Simulation summary

When ZrAuIn in No. 194 is calculated with PBEsol, the density of electronic states g(E) within roughly 0.2 eV on either side of the Fermi level is 0.356 states/eV per atom, the polycrystalline shear modulus in the Voigt-Reuss-Hill approximation is 36.02 GPa, the VRH Young's modulus is 98.61 GPa, the C$_{11}$ is 195.0 GPa, the C$_{12}$ is 132.8 GPa and the C$_{13}$ is 67.81 GPa. When La2Pt4ZnAg3 in C222 (-2% biaxial strain in the (100) plane) is calculated with rev-vdW-DF2, the density of electronic states g(E) within roughly 0.2 eV on either side of the Fermi level is 0.402 states/eV per atom.